Relaxed structures from a DFT study of these cases:
- an N dangling bond (backed by three Ga) with added F near the interface of HfO2 on GaN(0001)
- an N dangling bond (backed by three Ga) near the interface of HfO2 on GaN(0001)

They can include metastable forms and reference structures, such as a clean host or a free molecule. Learned potentials proposed many of the starting structures, and made any amorphous part.

A periodic cell (FGa75H3Hf36N75O73, charge -1, net moment 1 μB), relaxed in HSE06:
263
Lattice="11.4785 0 0 -0.4415 11.47 0 0.3635 -0.1144 23.3649" pbc="T T T"
N 6.729 0.504 0.078
N 8.971 2.76 0.078
N 5.845 3.522 0.096
N 10.279 7.947 0.095
N 1 10.369 0.102
N 0.614 1.857 0.201
N 2.619 4.112 0.166
N 11.149 4.857 0.193
N 7.03 8.761 0.221
N 4.914 6.551 0.267
N 1.893 7.12 0.257
N 4.167 9.473 0.275
N 9.366 11.062 0.287
N 3.694 1.115 0.394
Ga 8.5 0.984 0.746
Ga 4.447 4.71 0.73
N 8.069 5.764 0.697
Ga 0.576 8.518 0.706
Ga 8.862 9.18 0.71
Ga 10.712 3.117 0.839
Ga 9.935 6.179 0.841
Ga 2.81 10.728 0.779
Ga 0.136 0.112 0.926
Ga 5.439 1.765 0.853
Ga 7.588 3.903 0.852
Ga 1.347 5.379 0.945
Ga 5.863 10.182 0.873
Ga 2.315 2.341 1
Ga 6.662 7.012 1.002
Ga 3.579 7.747 0.993
N 8.495 0.86 2.732
N 0.536 8.494 2.723
N 8.915 9.234 2.72
N 0.096 0.067 2.836
N 5.406 1.635 2.801
N 10.692 3.111 2.822
N 7.599 3.882 2.833
N 4.481 4.669 2.757
N 9.837 6.191 2.829
N 5.852 10.073 2.825
N 2.746 10.769 2.775
N 2.303 2.361 2.902
N 1.405 5.413 2.879
N 6.691 6.971 2.921
N 3.6 7.73 2.907
Ga 6.743 0.373 3.429
Ga 3.648 1.066 3.43
Ga 8.929 2.614 3.443
Ga 5.819 3.419 3.429
Ga 8.055 5.68 3.44
Ga 10.25 7.99 3.397
Ga 7.166 8.772 3.44
Ga 4.082 9.527 3.437
Ga 0.991 10.247 3.417
Ga 9.341 11.013 3.387
Ga 0.518 1.852 3.477
Ga 2.751 4.16 3.468
Ga 11.117 4.89 3.47
Ga 4.92 6.429 3.465
Ga 1.817 7.217 3.454
N 6.727 0.312 5.375
N 3.628 1.056 5.378
N 0.516 1.83 5.417
N 8.925 2.587 5.403
N 5.824 3.374 5.382
N 2.734 4.133 5.415
N 11.112 4.882 5.425
N 8.037 5.661 5.403
N 4.933 6.421 5.414
N 1.828 7.188 5.41
N 10.233 7.957 5.372
N 7.157 8.728 5.396
N 4.068 9.484 5.391
N 0.965 10.234 5.379
N 9.349 10.998 5.354
Ga 11.55 0.035 6.006
Ga 8.485 0.798 6.025
Ga 5.397 1.575 5.99
Ga 2.296 2.33 5.998
Ga 7.598 3.871 6.01
Ga 4.504 4.639 6.025
Ga 1.397 5.399 6.039
Ga 9.798 6.174 6.034
Ga 6.706 6.94 6.022
Ga 3.604 7.7 6.018
Ga 0.505 8.456 6.034
Ga 8.915 9.224 6.034
Ga 5.831 9.995 6.017
Ga 2.734 10.742 6.008
Ga 10.679 3.104 6.062
N 5.398 1.534 7.925
N 2.289 2.306 7.938
N 11.543 0.025 7.958
N 8.476 0.761 7.975
N 10.682 3.086 8.028
N 7.602 3.839 7.962
N 4.507 4.611 7.96
N 1.391 5.37 7.999
N 9.789 6.143 7.996
N 6.694 6.917 7.986
N 3.591 7.669 7.975
N 0.492 8.424 7.988
N 8.905 9.2 7.992
N 5.815 9.957 7.964
N 2.722 10.715 7.951
Ga 3.629 1.037 8.541
Ga 5.826 3.311 8.548
Ga 6.702 0.256 8.605
Ga 0.542 1.789 8.61
Ga 8.902 2.538 8.599
Ga 2.742 4.083 8.553
Ga 8.016 5.631 8.604
Ga 4.92 6.398 8.602
Ga 1.829 7.159 8.611
Ga 7.137 8.705 8.647
Ga 4.055 9.45 8.602
Ga 0.946 10.219 8.57
Ga 11.103 4.884 8.663
Ga 10.202 7.919 8.662
Ga 9.36 10.969 8.652
N 6.697 0.22 10.545
N 3.644 1.02 10.455
N 5.829 3.27 10.467
N 2.774 4.043 10.482
N 0.932 10.201 10.497
N 0.566 1.78 10.578
N 8.896 2.489 10.56
N 7.986 5.597 10.553
N 4.882 6.375 10.559
N 1.799 7.123 10.58
N 10.184 7.888 10.618
N 7.116 8.698 10.598
N 4.031 9.431 10.551
N 9.373 10.952 10.61
N 11.107 4.867 10.672
Ga 2.375 2.276 11.129
Ga 10.667 3.037 11.1
Ga 7.562 3.787 11.079
Ga 4.534 4.546 11.113
Ga 1.48 5.283 11.136
Ga 6.67 6.908 11.143
Ga 0.473 8.447 11.122
Ga 2.706 10.731 11.072
Ga 11.579 -0.013 11.243
Ga 8.436 0.678 11.199
Ga 5.39 1.511 11.17
Ga 3.56 7.667 11.183
Ga 9.704 6.129 11.329
Ga 5.766 9.957 11.286
Ga 8.881 9.175 11.351
O 2.474 10.998 12.847
O 10.565 2.759 12.936
O 7.543 3.64 12.941
O 4.824 4.21 12.923
O 2.087 5.229 12.932
H 8.867 9.241 12.904
O 5.306 1.282 12.958
O 2.499 2.354 13.01
O 6.406 6.858 12.972
O 0.624 8.553 12.989
O 0.316 0.047 13.104
O 8.269 0.563 13.11
O 9.27 6.181 13.113
O 3.366 7.825 13.057
O 5.611 9.912 13.137
Hf 1.527 6.968 13.909
Hf 0.673 1.892 13.973
Hf 8.798 2.384 13.975
Hf 6.463 5.073 14.059
Hf 3.878 0.79 14.168
Hf 5.098 7.982 14.17
Hf 3.379 4.273 14.333
Hf 1.199 10.14 14.301
O 4.728 6.002 14.612
O 11.467 5.881 14.693
Hf 6.825 11.006 14.665
O 6.785 8.895 14.937
Hf 9.475 6.044 15.043
O 1.843 0.752 15.128
O 1.542 3.366 15.14
O 8.955 4.006 15.139
O 3.037 10.377 15.122
O 10.431 1.719 15.316
O 2.443 5.809 15.426
O 5.49 0.342 15.521
O 7.683 1.591 15.522
O 3.947 2.485 15.481
O 1.456 8.205 15.467
O 7.468 6.235 15.569
O 5.986 4.036 15.716
O 11.282 10.047 15.734
O 8.502 10.575 15.825
O 4.242 8.294 16.071
O 9.673 7.78 16.286
Hf 0.751 4.815 16.358
Hf 10.656 0.052 16.601
Hf 7.796 8.704 16.608
Hf 5.926 2.163 16.682
Hf 4.114 10.307 16.815
O 10.142 5.071 16.891
Hf 9.372 3.066 17.037
Hf 2.969 7.033 16.998
O 6.181 10.144 17.014
Hf 2.382 2.129 17.062
Hf 0.025 8.526 17.171
Hf 6.58 5.37 17.347
O 4.587 5.726 17.328
O 11.613 3.187 17.356
O 0.822 0.847 17.533
O 7.495 3.408 17.537
O 2.384 4.319 17.525
O 0.75 6.52 17.463
O 3.553 0.462 17.636
O 6.718 7.425 17.821
O 2.029 8.827 17.85
O 9.759 1.285 18.003
O 4.376 2.817 18.131
O 10.491 10.09 18.118
O 6.071 0.905 18.337
O 8.067 9.439 18.61
Hf 10.396 5.775 18.799
O 8.452 5.929 18.812
O 4.395 9.631 18.757
Hf 3.814 4.721 18.96
Hf 11.513 2.039 19.076
O 3.135 6.725 19.067
O 10.749 7.721 19.091
Hf 6.272 10.527 19.058
O 2.117 2.262 19.2
O 10.023 3.648 19.23
O 5.937 4.736 19.189
Hf 4.173 1.228 19.564
Hf 7.581 7.572 19.69
Hf 2.845 8.758 19.709
Hf 9.565 10.277 19.89
O 11.285 0.417 20.314
O 2.282 10.586 20.279
O 8.264 -0.055 20.375
O 6.336 9.033 20.501
O 5.522 -0.024 20.613
O 1.936 4.752 20.632
O 5.384 2.466 20.771
O 9.006 8.465 20.848
O 7.93 2.849 20.904
O 10.434 5.69 20.873
O 1.392 7.636 20.933
O 11.467 2.803 21.127
Hf 6.256 4.349 21.112
O 4.33 4.99 21.099
O 6.56 6.569 21.092
O 11.12 9.705 21.199
Hf 9.705 3.752 21.317
Hf 10.877 7.691 21.279
O 3.934 7.921 21.254
Hf 6.952 1.137 21.376
O 2.784 1.425 21.397
Hf 0.967 11.237 21.495
Hf 2.794 6.309 21.623
Hf 1.832 3.132 21.773
F 8.165 5.018 21.878
Hf 5.734 8.114 22.128
H 9.794 10.962 22.638
H 3.942 1.096 22.747

A periodic cell (FGa75H3Hf36N75O73, charge -2), relaxed in HSE06:
263
Lattice="11.4785 0 0 -0.4415 11.47 0 0.3635 -0.1144 23.3649" pbc="T T T"
N 6.74 0.464 0.103
N 0.599 1.793 0.116
N 5.813 3.502 0.118
N 2.561 4.133 0.061
N 11.043 4.811 0.15
N 10.275 7.912 0.098
N 0.988 10.339 0.115
N 8.979 2.705 0.215
N 8.101 5.579 0.159
N 7.037 8.711 0.227
N 4.86 6.528 0.265
N 1.871 7.101 0.298
N 4.153 9.458 0.299
N 9.356 11.027 0.294
N 3.68 1.095 0.372
Ga 4.404 4.681 0.701
Ga 0.556 8.491 0.723
Ga 8.863 9.145 0.694
Ga 8.502 0.943 0.802
Ga 5.424 1.74 0.84
Ga 9.807 6.139 0.819
Ga 6.765 6.822 0.82
Ga 2.792 10.715 0.784
Ga 0.125 0.077 0.924
Ga 2.284 2.349 0.886
Ga 10.736 3.047 0.857
Ga 7.57 3.889 0.869
Ga 1.267 5.343 0.895
Ga 5.866 10.14 0.898
Ga 3.569 7.728 1.023
N 4.445 4.64 2.738
N 0.517 8.473 2.734
N 8.903 9.211 2.713
N 0.076 0.047 2.836
N 8.476 0.826 2.769
N 5.389 1.606 2.794
N 2.278 2.347 2.827
N 10.69 3.084 2.833
N 7.573 3.867 2.838
N 1.362 5.387 2.838
N 9.793 6.164 2.803
N 6.703 6.906 2.793
N 5.838 10.04 2.837
N 2.727 10.754 2.778
N 3.584 7.71 2.927
Ga 6.719 0.346 3.441
Ga 3.619 1.063 3.406
Ga 8.91 2.596 3.434
Ga 5.789 3.397 3.413
Ga 2.713 4.136 3.436
Ga 8.029 5.652 3.437
Ga 4.929 6.402 3.408
Ga 1.795 7.184 3.441
Ga 10.227 7.959 3.381
Ga 7.149 8.706 3.385
Ga 4.061 9.511 3.44
Ga 0.972 10.227 3.417
Ga 9.325 10.981 3.397
Ga 0.518 1.829 3.471
Ga 11.084 4.875 3.455
N 6.698 0.299 5.386
N 3.6 1.05 5.367
N 0.499 1.814 5.412
N 8.894 2.574 5.4
N 5.793 3.357 5.372
N 2.702 4.118 5.39
N 11.083 4.872 5.412
N 8.006 5.643 5.401
N 4.919 6.404 5.373
N 1.802 7.169 5.402
N 10.207 7.94 5.359
N 7.13 8.697 5.364
N 4.043 9.474 5.389
N 0.942 10.221 5.376
N 9.326 10.979 5.362
Ga 11.528 0.02 6.009
Ga 8.46 0.784 6.026
Ga 5.367 1.567 5.996
Ga 2.273 2.323 6.003
Ga 10.652 3.09 6.045
Ga 7.561 3.852 6.014
Ga 4.474 4.627 6.003
Ga 1.369 5.381 6.034
Ga 9.767 6.163 6.022
Ga 6.675 6.921 6.019
Ga 3.589 7.68 5.992
Ga 0.477 8.444 6.023
Ga 8.888 9.202 6.024
Ga 5.811 9.976 6.005
Ga 2.709 10.733 6.003
N 5.367 1.54 7.938
N 2.261 2.303 7.945
N 4.469 4.607 7.94
N 2.694 10.706 7.947
N 11.515 0.02 7.96
N 8.45 0.752 7.979
N 10.644 3.079 8.006
N 7.552 3.827 7.975
N 1.359 5.362 7.995
N 9.75 6.145 7.98
N 6.655 6.911 7.984
N 3.575 7.664 7.951
N 0.453 8.43 7.977
N 8.881 9.194 7.989
N 5.79 9.959 7.955
Ga 3.601 1.024 8.546
Ga 6.674 0.259 8.611
Ga 0.504 1.788 8.605
Ga 8.871 2.532 8.598
Ga 5.765 3.322 8.594
Ga 2.721 4.081 8.577
Ga 11.055 4.877 8.641
Ga 7.982 5.624 8.593
Ga 4.878 6.377 8.61
Ga 1.804 7.17 8.577
Ga 7.109 8.706 8.63
Ga 4.03 9.444 8.598
Ga 0.919 10.22 8.584
Ga 10.174 7.909 8.67
Ga 9.336 10.965 8.664
N 3.616 1.003 10.455
N 5.741 3.303 10.532
N 2.74 4.051 10.505
N 7.941 5.597 10.538
N 1.778 7.165 10.517
N 0.905 10.218 10.517
N 6.671 0.24 10.556
N 0.516 1.787 10.562
N 8.861 2.491 10.557
N 11.021 4.873 10.626
N 4.839 6.353 10.566
N 10.155 7.877 10.643
N 7.093 8.712 10.574
N 4.015 9.434 10.552
N 9.352 10.957 10.629
Ga 2.332 2.268 11.1
Ga 10.634 3.049 11.106
Ga 7.511 3.781 11.057
Ga 1.391 5.321 11.062
Ga 6.624 6.919 11.085
Ga 0.456 8.452 11.13
Ga 2.683 10.727 11.108
Ga 8.412 0.69 11.221
Ga 5.345 1.516 11.194
Ga 3.537 7.661 11.164
Ga 11.559 0.007 11.288
Ga 4.45 4.564 11.308
Ga 8.851 9.178 11.35
Ga 5.751 9.97 11.278
Ga 9.638 6.114 11.352
O 1.812 5.341 12.802
O 2.471 2.109 12.938
O 7.529 3.627 12.906
O 6.435 6.921 12.914
H 8.837 9.228 12.905
O 2.564 10.896 12.915
O 5.274 1.327 12.989
O 10.57 2.801 12.954
O 0.666 8.567 12.993
O 0.352 0.09 13.143
O 8.283 0.605 13.141
O 3.453 7.776 13.053
O 5.677 9.949 13.136
O 4.777 4.419 13.161
O 9.096 6.088 13.156
Hf 1.626 6.959 13.849
Hf 0.759 2.007 13.989
Hf 8.81 2.425 13.992
Hf 6.795 5.231 14.023
Hf 3.845 0.835 14.192
Hf 5.174 8.086 14.164
Hf 1.193 10.15 14.333
O 0.051 5.931 14.69
Hf 6.891 11.006 14.723
O 5.138 6.209 14.851
Hf 3.983 4.446 15.049
O 6.864 8.911 14.952
O 1.765 3.457 15.061
O 8.776 4.125 15.106
Hf 9.6 6.11 15.091
O 1.793 0.858 15.243
O 10.388 1.822 15.34
O 2.968 10.505 15.261
O 2.578 5.919 15.391
O 5.534 0.313 15.536
O 1.463 8.251 15.494
O 7.69 1.618 15.56
O 5.999 4.043 15.599
O 4.059 2.414 15.718
O 7.606 6.381 15.679
O 11.285 10.115 15.754
O 8.526 10.573 15.887
O 4.252 8.419 16.055
Hf 0.856 4.783 16.287
O 9.763 7.839 16.261
Hf 10.649 0.116 16.601
Hf 5.988 2.118 16.719
Hf 7.789 8.588 16.676
O 10.273 5.043 16.773
Hf 4.142 10.384 16.887
Hf 9.355 3.142 17.039
Hf 2.952 7.186 16.959
O 4.51 5.511 17.124
O 6.232 10.088 17.053
Hf 2.298 2.092 17.199
Hf 0.052 8.581 17.173
O 0.233 3.127 17.264
Hf 6.547 5.438 17.286
O 0.809 6.505 17.433
O 7.439 3.471 17.527
O 2.445 4.244 17.478
O 0.768 0.827 17.697
O 3.496 0.459 17.818
O 6.541 7.42 17.91
O 2.044 8.88 17.887
O 9.672 1.341 17.969
O 10.465 10.126 18.108
O 6.069 0.81 18.292
O 4.352 2.794 18.358
O 8.616 6.223 18.429
O 8.101 9.307 18.649
Hf 10.498 5.813 18.717
O 4.414 9.656 18.813
O 3.287 6.777 18.935
O 10.003 3.755 19.005
Hf 3.811 4.737 18.969
Hf 11.314 2.098 19.121
O 10.914 7.784 19.095
Hf 6.338 10.426 19.09
O 5.962 4.916 19.172
O 1.847 2.466 19.391
Hf 4.307 1.139 19.657
Hf 7.579 7.395 19.768
Hf 2.86 8.717 19.755
Hf 9.613 10.187 19.892
O 8.347 -0.092 20.354
O 11.26 0.441 20.379
O 2.333 10.534 20.383
O 2.015 4.856 20.543
O 6.393 8.95 20.516
O 5.661 -0.06 20.663
O 5.61 2.412 20.742
F 8.264 5.174 20.666
O 10.613 5.721 20.811
O 9.056 8.339 20.83
O 1.503 7.569 20.971
O 11.298 2.97 21.126
Hf 6.338 4.328 21.09
O 4.373 4.87 21.084
O 8.054 2.914 21.243
O 11.17 9.688 21.195
O 2.882 1.418 21.337
O 6.522 6.535 21.273
Hf 10.972 7.665 21.276
O 3.977 7.854 21.254
Hf 7.113 1.113 21.426
Hf 1.778 3.121 21.474
Hf 0.969 11.247 21.513
Hf 9.705 4.045 21.736
Hf 2.913 6.242 21.74
Hf 5.737 8.133 22.18
H 9.771 10.975 22.646
H 3.95 1.061 22.72
